We ran DFT-r2SCAN on CuLi$_{2}$NpSe$_{4}$ (P2/m, #10) and found that its states at Fermi level is 0.32 per eV per atom, its unenhanced Sommerfeld coefficient is 5.92 mJ/(mol K²), its formation energy with spin-orbit coupling is -1.123 eV/atom and its states at Fermi level with spin-orbit coupling is 0.32 per eV per atom.